Calculated properties

crystal, space group, case, method, remark, result
cubic Al, #225, "Mn-F pair (Mn on Al's site and F off-centre on a vacant Al site), 108-site supercell, pair separation 4.40 Å, lattice-site separation 4.88 Å, 1 common host neighbor, F coordinated by 3 Al", DFT (r2SCAN), this method missed its lab check on indium's pairs in Cu and Ag; may include binding to the vacancy beside F; may not be converged with the k-mesh, binding energy of the complex (positive if association is favoured) 0.019 eV
the gas-phase dissociative electron attachment e⁻ + Sn(OH)(acac) → Sn(acac)⁻ + OH, -, acac: acetylacetonato, r²SCAN-D4//ωB97X-D3(BJ), not checked against measurements; a ground state's spin is unsure, thermodynamic energy threshold E_thr at 0 K 3.36 eV